DFT results

CaLaCuGe (F-43m) by DFT-r2SCAN → minimum calcium–copper bond distance d_min 3.16 angstrom, minimum calcium–germanium bond distance d_min 3.16 angstrom, minimum lanthanum–copper bond distance d_min 3.16 angstrom
Y4Pt3Ag (Pm) by DFT-r2SCAN → minimum yttrium–platinum bond distance d_min 2.85 angstrom, minimum platinum–silver bond distance d_min 2.86 angstrom
La3IrIn2 (Cmmm) by DFT-r2SCAN → minimum lanthanum–iridium bond distance d_min 2.70 angstrom, shortest In–In distance 3.23 angstrom
PrRh6Ge4 (P-6m2) by DFT-r2SCAN → minimum rhodium–germanium bond distance d_min 2.48 angstrom, minimum praseodymium–germanium bond distance d_min 3.14 angstrom
SrGeRuO5 (C2/c) by DFT-r2SCAN → minimum germanium–oxygen bond distance d_min 1.76 angstrom, minimum ruthenium–oxygen bond distance d_min 1.86 angstrom, minimum strontium–oxygen bond distance d_min 2.49 angstrom
quadruple perovskite TmCu3Mn4O12 (Im-3) by r2SCAN+U → minimum manganese–oxygen bond distance d_min 1.92 angstrom, minimum copper–oxygen bond distance d_min 1.95 angstrom, minimum thulium–oxygen bond distance d_min 2.50 angstrom
Ba6SrCa2 (Fmmm) by DFT-r2SCAN → minimum barium–calcium bond distance d_min 4.16 angstrom, minimum barium–strontium bond distance d_min 4.24 angstrom
(Cl2)(AsF6) (C2/m) by r2SCAN+rVV10 → minimum arsenic–fluorine bond distance d_min 1.71 angstrom, shortest Cl–Cl distance 1.93 angstrom
MnCo4Ni4 (I4/mmm) by DFT-r2SCAN → shortest Co–Co distance 2.38 angstrom, shortest Ni–Ni distance 2.44 angstrom, minimum manganese–nickel bond distance d_min 2.51 angstrom
RbBiCrI6 (C2) by r2SCAN+U+rVV10 → minimum chromium–iodine bond distance d_min 2.77 angstrom, minimum bismuth–iodine bond distance d_min 3.01 angstrom, minimum rubidium–iodine bond distance d_min 3.56 angstrom
dinickel silicide (Ni2Si) (Pmmn) by DFT-r2SCAN → minimum nickel–silicon bond distance d_min 2.25 angstrom
CdTiGeO5 (C2/c) by DFT-r2SCAN → minimum germanium–oxygen bond distance d_min 1.75 angstrom, minimum titanium–oxygen bond distance d_min 1.90 angstrom, minimum cadmium–oxygen bond distance d_min 2.26 angstrom
Ca4AlTi3Si4O19F (P-1) by DFT-r2SCAN → minimum silicon–oxygen bond distance d_min 1.63 angstrom, minimum aluminum–fluorine bond distance d_min 1.84 angstrom, minimum titanium–oxygen bond distance d_min 1.85 angstrom, minimum calcium–oxygen bond distance d_min 2.25 angstrom, minimum calcium–fluorine bond distance d_min 2.29 angstrom
Sr8CoFe7O24 (Pm-3m) by r2SCAN+U → minimum iron–oxygen bond distance d_min 1.91 angstrom, minimum cobalt–oxygen bond distance d_min 1.94 angstrom, minimum strontium–oxygen bond distance d_min 2.71 angstrom
La4MgTi3O12 (P-1) by r2SCAN+U → minimum titanium–oxygen bond distance d_min 1.96 angstrom, minimum magnesium–oxygen bond distance d_min 2.06 angstrom, minimum lanthanum–oxygen bond distance d_min 2.39 angstrom
BaAl2 (Imma) by DFT-r2SCAN → shortest Al–Al distance 2.81 angstrom, minimum barium–aluminum bond distance d_min 3.36 angstrom
TaMo3 (Cmmm) by DFT-r2SCAN → shortest Mo–Mo distance 2.73 angstrom, minimum tantalum–molybdenum bond distance d_min 2.76 angstrom
MoMn2GeN (P4/mmm) by DFT-r2SCAN → minimum manganese–nitrogen bond distance d_min 1.96 angstrom, minimum molybdenum–nitrogen bond distance d_min 2.05 angstrom, minimum molybdenum–germanium bond distance d_min 2.78 angstrom
Sc3As2P (P-3m1) by DFT-r2SCAN → minimum scandium–phosphorus bond distance d_min 2.68 angstrom, minimum scandium–arsenic bond distance d_min 2.73 angstrom
InAlVCl6 (P-31c) by r2SCAN+U+rVV10 → minimum aluminum–chlorine bond distance d_min 2.33 angstrom, minimum vanadium–chlorine bond distance d_min 2.48 angstrom, minimum indium–chlorine bond distance d_min 3.14 angstrom
La7Sn3C2 (Cmmm) by DFT-r2SCAN → minimum lanthanum–carbon bond distance d_min 2.49 angstrom, minimum lanthanum–tin bond distance d_min 3.37 angstrom
Ca15NiIr4O24 (C2) by r2SCAN+U → minimum iridium–oxygen bond distance d_min 1.99 angstrom, minimum nickel–oxygen bond distance d_min 2.13 angstrom, minimum calcium–oxygen bond distance d_min 2.30 angstrom
Ba5Ag6 (Cmmm) by DFT-r2SCAN → shortest Ag–Ag distance 2.78 angstrom, minimum barium–silver bond distance d_min 3.39 angstrom
Sr3CoNb2O9 (C2/m) by r2SCAN+U → minimum niobium–oxygen bond distance d_min 1.91 angstrom, minimum cobalt–oxygen bond distance d_min 2.05 angstrom, minimum strontium–oxygen bond distance d_min 2.80 angstrom